DFT results

Crystal	Symmetry	Case	Method	Vacuum work function [eV]
ScCu2Si2	I4/mmm	(102) surface	r²SCAN	3.93
Mg₃Rh₄Al	No. 141	(110) surface	r²SCAN	4.39
NaPbPt6O8	Pm-3	(211) surface	GGA-PBEsol	4.89
lutetium nickel borocarbide (LuNi₂B₂C)	No. 139	(112) surface, no spin	r²SCAN	4.21
Mg₁₀N	No. 12	(15-1) surface	r²SCAN	3.51
BiP	C2/m	(10-1) surface	GGA-PBEsol	4.30
OsPtAl₂	No. 123	(111) surface	r²SCAN	4.97
Mo₈B₃	No. 75	(100) surface	r²SCAN	4.42
InPb₂Bi	No. 123	(311) surface	r2SCAN+rVV10	4.04
YBeC₅	No. 38	(100) surface	r²SCAN	3.21
Y6Al2O	Fm-3m	(111) surface	GGA-PBEsol	3.56
Ti₄N₃	No. 12	(101) surface	r²SCAN	3.28
LiGa₂	No. 65	(010) surface	r²SCAN	3.81
Tc	P63/mmc	(10-10) surface	r²SCAN	4.63
Th₃Sn₂S₃	No. 139	(103) surface	r2SCAN+rVV10	4.25
C15 CuBe₂	-	(331) surface	r²SCAN	4.44
LiCo₂Ga₃	No. 164	(0001) surface	r²SCAN	3.33
Lu₆TcO₁₂	No. 148	(0001) surface	r²SCAN	4.82
BaAl₃	No. 63	(110) surface	r²SCAN	2.65
TcBe₃	No. 221	(111) surface	r²SCAN	5.14
Mo₂O	No. 141	(103) surface	r²SCAN	4.12
NaCaIn₄N₄	No. 10	(20-3) surface	r2SCAN+rVV10	4.00
Fe₃Rh	No. 139	(100) surface	r²SCAN	4.51
Ca₂LaTi₃N₆	No. 59	(001) surface	r²SCAN	2.42